Computed values

compound, space group, method, volume [Å³ per atom]
Ti₂TaSn intermetallic, Cmcm, r2SCAN meta-GGA, 18
Mg₃Ag₃Au₂ intermetallic, Pmmm, r2SCAN meta-GGA, 18